Simulation summary

SiNF [#29] was studied in DFT-r2SCAN, where its bulk modulus B0 equals 51 GPa.
Within DFT-PBEsol, SnNi9 [#123] is found to have a mass density of 9.59 g/cc, an energy relative to competing phases of 28 meV atom⁻¹ and a density of states at the Fermi energy of 1.36 per eV per atom.
SnFeN2 [#33] was studied in DFT-r2SCAN, where its spin polarisation of the current along its most favourable direction equals 6 %, its maximum altermagnetic splitting ΔE_max equals 0.16 eV, its mean altermagnetic band splitting equals 0.017 eV and its energy by which the lowest altermagnetic ordering is favored over its best non-AM competitor equals 17.9 meV per magnetic atom.
Within r2SCAN+U, Lu4Cu4O9 [P21/m] is found to have a calculated energy gap of 0.91 eV.
iodine(V) oxide [#14] was studied in r2SCANh, where its calculated minimum direct band gap equals 4.06 eV, its calculated fundamental gap including spin–orbit effects equals 3.92 eV, its mass density equals 5.09 g/cc and its energy relative to competing phases equals -51 meV atom⁻¹. Experimentally, it has a density of 4.98 g/cm³ (298 K).
Within DFT-r2SCAN, VTi2Li2N5 [#40] is found to have a calculated energy gap of 1.05 eV.
Within DFT-r2SCAN, BaN4 [Fmmm] is found to have a total magnetic moment per atom of 0.00 Bohr magnetons per atom.
Within r2SCAN+rVV10, SnBiGeO5 [#1] is found to have a mass density of 7.99 g/cc, an energy relative to competing phases of 68 meV atom⁻¹ and a cohesive energy (E_coh) of 4.71 eV atom⁻¹.
Within SCAN, B2 OsHf is found to have a total magnetic moment per atom of 0.00 Bohr magnetons per atom.
TaAuO4 [#132] was studied in DFT-r2SCAN, where its E_form equals -1.61 eV atom⁻¹.
Within r2SCAN+rVV10, GaCuGeP3 [#1] is found to have a volume of 18.7 Å³ per atom.
ZnHf2 [#139] was studied in DFT-r2SCAN, where its E_form equals -0.20 eV atom⁻¹.